DFT results

V10Si6C (P-31m), neutral C-on-Si antisite, 34-atom cell / DFT-PBEsol / density of states within about 0.4 eV of the Fermi energy: 0.681 states/eV per atom
Ga4Pd3IrY2 (P-4m2), Al incorporated on the Ga sublattice (AlGa) (site 2 of 3), substitution level 1/12 / hybrid DFT (HSE06) / density of states within about 0.4 eV of the Fermi energy: 0.442 states/eV per atom
SnTi2Mg (P4/mmm), In incorporated on the Mg sublattice (InMg), substitution level 1/8 / r²SCAN+rVV10 / density of states within about 0.4 eV of the Fermi energy: 0.882 states/eV per atom
NbS (P-3m1), B incorporated on the S sublattice (BS), substitution level 1/18 / r²SCAN+rVV10 / density of states within about 0.4 eV of the Fermi energy: 0.578 states/eV per atom
Cr3Si-type SnMo3, Cd incorporated on the Sn sublattice (CdSn), substitution level 1/8 / DFT (r2SCAN) / density of states within about 0.4 eV of the Fermi energy: 0.542 states/eV per atom
Sc4Rh2AuCu (R-3m), Pd substituting for Cu, 1 in 4 / EV93 / density of states within about 0.4 eV of the Fermi energy: 0.644 states/eV per atom
MoW6Nb (Cmmm), Hf incorporated on the W sublattice (HfW) (site 2 of 3), substitution level 1/24 / r²SCAN+rVV10 / density of states within about 0.4 eV of the Fermi energy: 0.402 states/eV per atom
Cu2AgPt (I4/mmm), Au incorporated on the Cu sublattice (AuCu), substitution level 1/16 / DFT-PBEsol / density of states within about 0.4 eV of the Fermi energy: 0.321 states/eV per atom
PdGa4Al (I4/mcm), neutral Ga-on-Pd antisite, 24-atom cell / hybrid DFT (HSE06) (remark: doubtful) / density of states within about 0.4 eV of the Fermi energy: 0.245 states/eV per atom
NiCoPd2Ge2 (P-4m2) / DFT (LDA) / density of states within about 0.4 eV of the Fermi energy: 0.552 states/eV per atom
Hf3GeCN (P-3m1) / r²SCAN+SOC / density of states within about 0.4 eV of the Fermi energy: 0.297 states/eV per atom
ScHf3N2 (P-3m1), neutral N vacancy (next to 4 Hf and 2 Sc), 36-atom cell / DFT-PBEsol / density of states within about 0.4 eV of the Fermi energy: 0.705 states/eV per atom